Simulation summary

reaction TiCpCl3* → TiCpCl2* + Cl* on Al-terminated Al3Ti(110) precovered with 17.9 Ti per nm², cell cross-section 1.4 nm^2 by rev-vdW-DF2 (remark: the surface itself rearranges; the program warned about an electronic state; the layer rearranges into a lower form than its reference) → Ti-Cl distance in the transition state (breaking bond) 3.23 Å, magnitude of the transition state's imaginary frequency (rigid slab) 90 cm-1, zero-point correction to the forward barrier -0.01 eV